When MnSc2O [R3m] is calculated with DFT-HSE06, the net magnetic moment μ is 0.6 μB per atom.

When FeTi4S4 [No. 87] is calculated with DFT-r2SCAN, the net magnetic moment μ is 0.2 μB per atom.